{"compound": "ZnPtY2", "space_group": "P4/mmm", "system": "aluminum substituting for zinc, 1 out of 8", "method": "r²SCAN", "substitution energy [eV]": -0.09}
{"compound": "FeRu2V", "space_group": "Fm-3m", "system": "molybdenum substituting for vanadium, 1 out of 8", "method": "GGA-PBEsol", "substitution energy [eV]": 0.92}
{"compound": "Ni3Mn3AsP2", "space_group": "P-6", "system": "copper substituting for nickel, 1 out of 9", "method": "GGA-PBE", "remark": "not the ground state", "substitution energy [eV]": 1.13}
{"compound": "C (carbon)", "space_group": "R-3m", "system": "substitutional nitrogen (site 2 of 2), 1 out of 64", "method": "rVV10", "remark": "doubtful", "substitution energy [eV]": 0.93}
{"compound": "LiAl (lithium aluminide)", "space_group": "I41/amd", "system": "gallium substituting for lithium, -0.75% (001) epitaxial strain, dopant fraction 1/16", "method": "GGA-PBEsol", "substitution energy [eV]": 0.65}
{"compound": "Ca2SrMgSi2", "space_group": "P21/c", "system": "La substituting for Ca (8-fold site), 1 in 8", "method": "PET-OMat-S+D3(BJ) (machine-learned potential)", "substitution energy [eV]": -0.14}
{"compound": "HfTe2", "space_group": "Fd-3m", "system": "Ti substituting for Hf, 1 in 16", "method": "GGA-PBEsol", "substitution energy [eV]": 0.45}
{"compound": "HfTi2CN2", "space_group": "P-3m1", "system": "tungsten substituting for titanium, 1 out of 8", "method": "DFT-LDA", "substitution energy [eV]": 2.36}
{"compound": "PbGeSi14", "space_group": "P-42m", "system": "indium substituting for silicon (site 5 of 5), 1 out of 28", "method": "GGA-PBEsol", "remark": "doubtful: it includes the strain energy of another functional's geometry", "substitution energy [eV]": 0.69}
{"compound": "Al6PAs2Sb3", "space_group": "P3m1", "system": "silicon substituting for antimony (site 3 of 3), 1 out of 12", "method": "GGA-PBEsol", "substitution energy [eV]": 0.66}
{"compound": "AlGaO3", "space_group": "R3", "system": "chlorine substituting for oxygen (site 2 of 2), 1 out of 24", "method": "GGA-PBE", "remark": "doubtful: it includes the strain energy of another functional's geometry", "substitution energy [eV]": 4.87}
{"compound": "Mo2WNbTa2", "space_group": "Cmm2", "system": "hafnium substituting for niobium, 1 out of 4", "method": "PET-MAD-S 1.6 (machine-learned potential)", "substitution energy [eV]": 0.18}
{"compound": "Mg4P2Se", "space_group": "P4/mmm", "system": "Sb substituting for Se, 1 in 4", "method": "GGA-PBE", "remark": "doubtful: it includes the strain energy of another functional's geometry", "substitution energy [eV]": 2.89}
{"compound": "Sn3Si5", "space_group": "P1", "system": "antimony substituting for silicon (site 4 of 5), 1 out of 20", "method": "PET-OMAD-S (machine-learned potential)", "substitution energy [eV]": 0.26}
{"compound": "PtZrS2Se2", "space_group": "P3m1", "system": "yttrium substituting for zirconium, 1 out of 4", "method": "rev-vdW-DF2", "substitution energy [eV]": -0.14}
{"compound": "AuCa2N", "space_group": "P21/m", "system": "carbon substituting for nitrogen, 1 out of 8", "method": "GGA-PBEsol", "remark": "doubtful", "substitution energy [eV]": 3.82}